crystal & space group & system & functional & remark & result \\
\hline
SrZn2 & P6/mmm & Ga_Zn defect, 1 in 24 & r2SCAN+rVV10 & - & average DOS within approximately ±0.4 eV of the Fermi level 0.653 states/eV per atom \\
VCr2Co5 & I4/mmm & - & r²SCAN & - & average DOS within approximately ±0.4 eV of the Fermi level 1.146 states/eV per atom \\
Zr4N & Pm-3m & S substituting for N, 1 in 8 & r²SCAN & - & average DOS within approximately ±0.4 eV of the Fermi level 0.787 states/eV per atom \\
TaNbC & Pmc21 & - & r²SCAN & - & average DOS within approximately ±0.4 eV of the Fermi level 0.276 states/eV per atom; Voigt–Reuss–Hill shear modulus 144.4 GPa; Young's modulus (Voigt–Reuss–Hill average) 364.6 GPa; energy relative to the composition-weighted average of Nb2C and Ta2C in their Pnma forms -1.583 meV per atom; Poisson's ratio (Voigt–Reuss–Hill average) 0.263; longitudinal sound velocity vl (polycrystalline) 6.282 km/s \\
ZrNi6Si4 & P-6m2 & Al_Si defect (6-fold site), 1 in 12 & GGA-PBEsol & - & average DOS within approximately ±0.4 eV of the Fermi level 0.504 states/eV per atom \\
MgSc4Ag2Zn & R-3m & - & BLYP & - & average DOS within approximately ±0.4 eV of the Fermi level 1.134 states/eV per atom \\
A15 Nb3Te & - & I_Te defect, 1 in 8 & r²SCAN & - & average DOS within approximately ±0.4 eV of the Fermi level 0.517 states/eV per atom \\
L12 Ni3Sn & - & Ir_Ni defect, 16.7% Ir & GGA-PBEsol & - & average DOS within approximately ±0.4 eV of the Fermi level 1.017 states/eV per atom \\
Mg2NiS3O & Amm2 & - & TPSS & - & average DOS within approximately ±0.4 eV of the Fermi level 0.270 states/eV per atom \\
Pd2InF8 & C2/m & V_F^{0} defect (site 3 of 3), 33-atom cell & r²SCAN & doubtful: the average over energy may be far from the value at the Fermi level itself, and can even change the other way & average DOS within approximately ±0.4 eV of the Fermi level 0.232 states/eV per atom \\
NbW3S5Se3 & P3m1 & V_W^{0} defect (site 3 of 3), 36-atom cell & DFT-LDA & - & average DOS within approximately ±0.4 eV of the Fermi level 0.385 states/eV per atom \\
HfNb3V2N6 & P3m1 & Ti substituting for Hf, 1 in 4 & r²SCAN & - & average DOS within approximately ±0.4 eV of the Fermi level 0.319 states/eV per atom \\
TiNb12Al3 & Pmmm & V_Nb^{0} defect (site 2 of 5), 32-atom cell & r2SCAN+D3(BJ) & - & average DOS within approximately ±0.4 eV of the Fermi level 0.961 states/eV per atom \\
TiCo2Al & P4/mmm & Zr_Ti defect, 1 in 8 & N12 & - & average DOS within approximately ±0.4 eV of the Fermi level 0.717 states/eV per atom; spin polarization near the Fermi level 11.55 %; net spin magnetization integrated over the cell 5.014 μB; highest spin moment of any atom 0.370 μB \\
ZrTi4NbN6 & P2/m & neutral Ti vacancy (site 1 of 2), 24-atom cell & MN15-L & - & average DOS within approximately ±0.4 eV of the Fermi level 0.329 states/eV per atom \\
cubic Laves phase CePt2 & - & La_Ce defect, 25% La & OFR2 & - & average DOS within approximately ±0.4 eV of the Fermi level 1.094 states/eV per atom; spin polarization near the Fermi level 48.02 %; net spin magnetization integrated over the cell 2.802 μB; highest spin moment of any atom 0.848 μB \\
cubic PdSe2 & - & Bi_Pd defect, 1 in 8 & HSE & - & average DOS within approximately ±0.4 eV of the Fermi level 0.415 states/eV per atom \\
RuS & - & V_Ru^{0} defect in a sheet, 36-atom cell & r²SCAN & - & average DOS within approximately ±0.4 eV of the Fermi level 0.310 states/eV per atom \\
Zr2Pd9Ga & P4/mmm & - & vdW-DF2 & - & average DOS within approximately ±0.4 eV of the Fermi level 0.295 states/eV per atom \\
Ta3NbTi2C6 & P3m1 & Mn_Ti defect (site 1 of 2), 1 in 8 & GGA-PBEsol & - & average DOS within approximately ±0.4 eV of the Fermi level 0.338 states/eV per atom; spin polarization near the Fermi level -2.64 %; net spin magnetization integrated over the cell 1.607 μB; highest spin moment of any atom 1.852 μB \\
Cu8In3Sn & Cm & - & HSE & - & average DOS within approximately ±0.4 eV of the Fermi level 0.161 states/eV per atom \\
Ti3Rh2In3 & P-62m & Ti_In^{0} defect, 24-atom cell & r2SCAN+SOC & - & average DOS within approximately ±0.4 eV of the Fermi level 0.750 states/eV per atom \\
Ge4SiC & I-4m2 & Ga_Ge defect (next to 2 C and 2 Ge), 1 in 20 & GFN1-xTB (tight binding) & - & average DOS within approximately ±0.4 eV of the Fermi level 0.208 states/eV per atom \\
ordered Sn0.375Ge0.375Si0.25 & Pm & - & GGA-PBEsol & - & average DOS within approximately ±0.4 eV of the Fermi level 0.082 states/eV per atom \\